Simulation summary

According to DFT-HSE06, Ti2Si3C5 (I-4m2) has an a-axis length of 3.151 Å and a length of lattice vector c of 22.83 Å.

According to r²SCAN+rVV10, Mo3S2SeTe3 (Cm) has an a-axis length of 13.64 Å, a length of lattice vector b of 3.381 Å, a length of lattice vector c of 10.88 Å, a density of 6.744 g/cm3, an avg. NN distance rNN of 2.520 Å and a lattice angle β of the conventional cell of 127.0 °.

According to r²SCAN+rVV10, AsOF (Cc) has an a-axis length of 4.549 Å, a length of lattice vector b of 9.198 Å and a length of lattice vector c of 4.555 Å.

According to DFT-r2SCAN, ordered W0.75Mo0.25Ge0.5Si1.5 (C2/m) has an a-axis length of 8.533 Å, a length of lattice vector b of 3.237 Å, a length of lattice vector c of 12.53 Å and a lattice angle β of the conventional cell of 106.8 °.

At the DFT-HSE06 level, Ba2AuO2Cl (R-3m) shows an a-axis length of 4.300 Å, a length of lattice vector c of 29.31 Å, a density of 5.721 g/cm3, an avg. NN distance rNN of 2.412 Å and a mean separation ⟨d⟩ between barium and its 3 closest neighbors of 2.563 Å.

At the DFT-r2SCAN level, ordered In0.5Ga0.5P0.75Sb0.25 (P1) shows an a-axis length of 4.105 Å, a length of lattice vector b of 7.173 Å and a length of lattice vector c of 7.178 Å.

According to DFT-r2SCAN, BaZn6Si2 (P4/mmm) has an a-axis length of 4.166 Å and a length of lattice vector c of 9.316 Å.

At the DFT-r2SCAN level, a Sn-for-As substitution (8-fold site) in YbCuAs2 (P4/nmm) (on 1 of 16 sublattice sites) (remark: doubtful) shows an a-axis length of 3.922 Å and a mean distance between the dopant and its 8 nearest neighbours of 2.981 Å.